GaNi2Pt in I-4m2, (100) surface plane, 7.5 Å slab / HISS (remark: doubtful: it includes the strain energy of another functional's geometry) / specific surface energy: 2.01 J/m²
GaCoRhFe in F-43m, (110) surface plane, 4.1 Å slab / r2SCAN / specific surface energy: 2.06 J/m²
WN in Pm-3m, (110) surface, 3.9 Å film / PET-OMat-S (machine-learned potential) / specific surface energy: 3.25 J/m²
InSn2Sb in I-42d, (110) surface, 7.0 Å film / r2SCAN / specific surface energy: 0.51 J/m²
NiRu5Nb4 in C2/m, (100) surface plane, 13.4 Å slab / PBEsol / specific surface energy: 2.89 J/m²
PtRhRu2 in P4mm, (110) surface plane, 5.7 Å slab / BEEF-vdW / specific surface energy: 2.53 J/m²
In2Sc6N in Fm-3m, (111) surface plane, 20.6 Å slab / HSE06 (remark: doubtful: it includes the strain energy of another functional's geometry) / specific surface energy: 1.22 J/m²
Co5Ta4 in I4/mmm, (100) surface plane, 8.0 Å slab / r2SCAN (remark: doubtful: it includes the strain energy of another functional's geometry) / specific surface energy: 3.28 J/m²
Ga2ZnRuSc4 in R-3m, (10-10) surface plane, 4.0 Å slab / PET-OMat-S (machine-learned potential) / specific surface energy: 1.35 J/m²
ZnO in Pnma, (001) surface plane, 7.8 Å slab / PBEsol / specific surface energy: 0.55 J/m²
La3NTeSe in P21/m, (110) surface plane, 3.8 Å slab / PET-OMat-S (machine-learned potential) / specific surface energy: 0.59 J/m²
Al5P3Sb2 in Imm2, (100) surface plane, 6.1 Å slab / r²SCAN+rVV10 (remark: doubtful: it includes the strain energy of another functional's geometry) / specific surface energy: 0.96 J/m²
Ge2SeTe in Cm, (010) surface plane, 8.1 Å slab / r2SCAN / specific surface energy: 0.28 J/m²
CdMgTe2 in Pmc21, (110) surface plane, 11.9 Å slab / r2SCAN / specific surface energy: 0.30 J/m²
Mn2BaGe2 in I4/mmm, (100) surface plane, 4.0 Å slab / SOGGA (remark: doubtful: it includes the strain energy of another functional's geometry) / specific surface energy: 1.30 J/m²
In2PAs in P4/mmm, (110) surface plane, 11.1 Å slab / PBEsol / specific surface energy: 0.41 J/m²